Relaxed structures from a DFT study of Si on Al's site next to a vacancy of N in AlN (P63mc)

They can include metastable forms and reference structures, such as a clean host or a free molecule. Learned potentials proposed many of the starting structures, and made any amorphous part.

A periodic cell (Al79N79Si, charge -2), relaxed in HSE06:
159
Lattice="-12.4285 0 0 6.2142 -5.3817 9.9579 -1.5536 13.4542 0" pbc="T T T"
Al -12.395 1.746 0.018
Al -9.336 1.751 0.04
Al -6.222 1.784 0.001
Al -10.872 4.478 0.01
Al -12.426 7.189 0.012
Al -9.332 7.194 0.007
Al -10.899 9.899 0.024
Al -7.778 9.877 0.004
Al -4.648 9.872 0.006
Al -1.523 9.901 0.036
Al -9.354 12.56 0.027
Al -6.208 12.551 0.01
Al -3.052 12.554 0.018
Si -12.329 12.501 0.137
N -7.778 -0.911 1.894
N -4.641 -0.912 1.906
N -1.477 -0.93 1.912
N 0.07 1.743 1.913
N -6.212 1.778 1.902
N -3.072 1.768 1.904
N -9.272 1.903 1.91
N -10.873 4.506 1.908
N -7.749 4.517 1.893
N -4.655 4.46 1.885
N -1.533 4.463 1.896
N -3.12 7.137 1.89
N -9.326 7.196 1.903
N -6.208 7.182 1.892
N 0 7.191 1.907
N -1.624 9.774 1.906
N -10.879 9.895 1.892
N -7.769 9.867 1.897
N -4.668 9.86 1.902
Al -11.238 11.872 2.421
Al -10.73 0.796 2.548
Al -7.813 0.868 2.488
Al -4.652 0.886 2.482
Al -1.491 0.86 2.502
Al -9.305 3.635 2.501
Al -6.22 3.573 2.472
Al -3.091 3.568 2.475
Al 0.03 3.551 2.489
Al -10.882 6.3 2.491
Al -7.769 6.301 2.473
Al -4.666 6.254 2.468
Al -1.544 6.272 2.475
Al -3.136 8.93 2.494
Al -9.351 9.016 2.485
Al -6.223 8.981 2.479
Al -0.005 9.03 2.491
Al -1.398 11.59 2.547
Al -7.798 11.666 2.485
Al -4.619 11.657 2.491
N -9.304 -1.804 4.446
N -6.215 -1.789 4.39
N -3.121 -1.792 4.392
N -7.77 0.905 4.402
N -4.659 0.898 4.388
N -1.549 0.895 4.407
N -9.311 3.62 4.404
N -6.217 3.586 4.376
N -3.103 3.583 4.378
N -0.004 3.6 4.393
N -7.77 6.288 4.372
N -4.664 6.265 4.369
N -1.554 6.276 4.38
N 1.551 6.284 4.393
N -3.13 8.947 4.394
N -9.326 8.97 4.387
N -6.221 8.977 4.376
N -0.012 8.968 4.404
N -0.079 -1.836 4.496
N 1.553 0.985 4.497
Al 1.54 -0.891 4.85
Al -6.214 7.181 4.939
Al -7.788 -0.902 4.968
Al -4.67 -0.899 4.974
Al -1.574 -0.904 5.009
Al -9.313 1.82 5.006
Al -6.219 1.79 4.97
Al -3.104 1.79 4.974
Al -0.003 1.813 5.007
Al -7.759 4.499 4.973
Al -4.662 4.472 4.955
Al -1.554 4.488 4.971
Al 1.554 4.49 4.982
Al -9.323 7.186 4.967
Al -3.11 7.165 4.963
Al -0.002 7.182 4.976
Al -1.575 9.848 5.005
Al -7.779 9.873 4.967
Al -4.665 9.868 4.974
Al 1.546 9.885 4.97
N -4.661 4.477 6.848
N -6.208 7.175 6.818
N -6.214 -3.593 6.869
N -3.112 -3.593 6.874
N -0.006 -3.613 6.907
N 3.107 -3.604 6.891
N -7.755 -0.894 6.893
N -4.665 -0.898 6.881
N -1.579 -0.888 6.913
N 1.544 -0.893 6.86
N -6.209 1.798 6.876
N -3.114 1.799 6.879
N -0.021 1.809 6.911
N 3.128 1.812 6.91
N -7.756 4.497 6.871
N -1.558 4.489 6.875
N 1.555 4.489 6.886
N -9.314 7.176 6.868
N -3.103 7.171 6.855
N 0.003 7.167 6.884
Al 0.001 -1.793 7.438
Al 3.095 -1.79 7.428
Al 1.553 0.893 7.434
Al -7.745 6.296 7.446
Al -4.666 6.278 7.406
Al -6.217 8.947 7.445
Al -6.214 -1.804 7.471
Al -3.119 -1.804 7.482
Al -7.758 0.895 7.474
Al -4.663 0.896 7.469
Al -1.566 0.903 7.484
Al -6.211 3.592 7.466
Al -3.114 3.595 7.466
Al -0.003 3.598 7.478
Al 3.12 3.603 7.478
Al -1.558 6.282 7.471
Al 1.566 6.284 7.473
Al -3.117 8.96 7.476
Al 0.002 8.963 7.478
Al 3.109 8.968 7.469
N -4.661 -4.584 9.336
N -7.685 6.329 9.335
N -4.683 6.292 9.275
N -1.562 -4.491 9.366
N 1.559 -4.491 9.38
N 4.676 -4.493 9.371
N -6.197 -1.826 9.378
N -3.121 -1.819 9.374
N -0.005 -1.799 9.36
N 3.113 -1.803 9.356
N -4.662 0.895 9.371
N -1.566 0.903 9.381
N 1.555 0.9 9.356
N 4.673 0.89 9.378
N -6.214 3.592 9.358
N -3.12 3.605 9.362
N 0 3.601 9.375
N 3.125 3.61 9.371
N -1.561 6.285 9.366
N 1.582 6.286 9.377
Al 1.556 -0.904 9.934
Al 0.002 1.797 9.946
Al 3.114 1.799 9.946
Al 3.122 -3.598 9.957
Al -1.561 -0.907 9.951
Al 4.671 -0.916 9.95

A periodic cell (Al79N79Si, charge -2), relaxed in HSE06:
159
Lattice="-12.4285 0 0 6.2142 -5.3817 9.9579 -1.5536 13.4542 0" pbc="T T T"
Al -6.264 1.795 0.047
Al -4.686 4.523 0.045
Al -1.542 4.526 0.038
Al -12.421 7.196 0.002
Al -3.11 7.19 0.006
Al -6.247 12.527 0.039
Al -9.334 12.557 0.004
N -10.87 -0.905 1.897
N -7.772 -0.899 1.902
N -4.667 -0.92 1.931
N -1.556 -0.891 1.864
N -9.336 1.793 1.901
N -6.246 1.806 1.941
N -3.124 1.799 1.872
N -0.015 1.788 1.861
N -10.877 4.483 1.893
N -7.778 4.486 1.898
N -4.688 4.504 1.939
N -1.539 4.503 1.932
N -9.321 7.153 1.861
N -6.218 7.18 1.895
N -3.107 7.181 1.908
N 0.007 7.185 1.898
N -10.861 9.862 1.88
N -7.751 9.868 1.867
N -4.65 9.862 1.898
N -1.542 9.868 1.899
Al -9.294 8.95 2.437
Al -10.893 0.891 2.475
Al -7.787 0.891 2.507
Al -4.668 0.897 2.463
Al -1.573 0.902 2.452
Al -9.329 3.587 2.491
Al -6.232 3.596 2.513
Al -3.113 3.588 2.458
Al 0.002 3.576 2.478
Al -10.872 6.279 2.489
Al -7.773 6.281 2.492
Al -4.666 6.294 2.506
Al -1.545 6.292 2.503
Al -6.211 8.975 2.493
Al -3.094 8.976 2.498
Al 0.02 8.977 2.5
Al -10.871 11.646 2.5
Al -7.777 11.647 2.504
Al -4.651 11.66 2.484
Al -1.557 11.666 2.478
N -9.227 8.916 4.275
N -9.3 -1.83 4.396
N -6.218 -1.797 4.387
N -3.091 -1.798 4.39
N 0.019 -1.803 4.391
N -7.776 0.893 4.398
N -4.663 0.892 4.378
N -1.551 0.886 4.372
N 1.558 0.876 4.388
N -9.322 3.586 4.391
N -6.219 3.591 4.405
N -3.109 3.582 4.375
N 0.007 3.572 4.384
N -7.755 6.268 4.379
N -4.654 6.286 4.399
N -1.55 6.28 4.394
N 1.552 6.275 4.377
N -6.186 8.968 4.38
N -3.076 8.973 4.4
N 0.044 8.968 4.393
Al -7.765 -0.909 5.011
Al -4.661 -0.908 4.976
Al -1.535 -0.909 4.979
Al 1.59 -0.931 4.996
Al -9.324 1.791 4.985
Al -6.215 1.79 4.974
Al -3.107 1.784 4.959
Al 0.005 1.777 4.971
Al -7.772 4.493 4.994
Al -4.658 4.486 4.971
Al -1.552 4.476 4.964
Al 1.554 4.491 4.985
Al -9.313 7.184 5.015
Al -6.218 7.182 4.982
Al -3.097 7.179 4.989
Al 0.013 7.178 5.006
Al -10.729 9.782 5.003
Al -7.764 9.851 5.018
Al -4.645 9.861 4.99
Al -1.501 9.854 5
N -3.068 -3.6 6.885
N 0.066 -3.62 6.905
N -6.126 -3.532 6.854
N -4.639 -0.884 6.875
N -1.518 -0.922 6.883
N 1.612 -0.932 6.902
N -7.723 -0.796 6.892
N -6.192 1.822 6.876
N -3.097 1.778 6.866
N 0.01 1.768 6.872
N 3.107 1.81 6.887
N -1.568 4.445 6.867
N -7.759 4.481 6.888
N -4.652 4.489 6.874
N 1.536 4.469 6.88
N -9.338 7.089 6.855
N -0.068 7.087 6.885
N -6.213 7.174 6.875
N -3.114 7.168 6.886
Si 2.359 9.389 7.356
Al -6.227 -1.806 7.452
Al -3.101 -1.805 7.458
Al 0.053 -1.825 7.488
Al -7.748 0.947 7.479
Al -4.659 0.893 7.456
Al -1.543 0.876 7.456
Al 1.572 0.879 7.472
Al -6.209 3.605 7.463
Al -3.113 3.568 7.455
Al -0.001 3.572 7.456
Al 3.101 3.609 7.466
Al -1.585 6.234 7.471
Al -7.799 6.313 7.456
Al -4.673 6.286 7.464
Al 1.549 6.302 7.456
Al -6.238 8.98 7.454
Al -3.079 8.963 7.477
Al 3.225 -1.779 7.59
Al 0.042 8.858 7.59
N 4.594 -4.451 9.266
N -4.677 -4.484 9.365
N -1.582 -4.484 9.379
N -6.228 -1.768 9.37
N -3.113 -1.793 9.365
N -0.003 -1.793 9.392
N -4.667 0.899 9.357
N -1.552 0.891 9.356
N 1.543 0.92 9.374
N 4.667 0.936 9.383
N -6.213 3.602 9.364
N -3.114 3.577 9.356
N -0.004 3.585 9.357
N 3.104 3.599 9.371
N -7.777 6.289 9.366
N -4.671 6.282 9.364
N -1.584 6.258 9.371
N 1.521 6.277 9.371
N 1.443 -4.53 9.501
N 3.092 -1.678 9.501
Al -6.27 -3.588 9.869
Al 3.046 -3.556 9.856
Al -4.671 -0.898 9.947
Al -3.111 1.78 9.937
Al -4.661 4.491 9.947
Al -1.558 4.475 9.943
Al -6.229 7.182 9.949
Al 3.078 7.217 9.875
Al -3.136 -3.59 9.953
Al -1.562 -0.9 9.956
Al -0.009 1.802 9.955
Al 1.549 4.493 9.952
Al 4.658 4.502 9.952
